First-principles data

1. Br17 Li10 Sc3 Te1 (space group I4/mcm, #140): r2SCAN net spin moment 0.0 μB per atom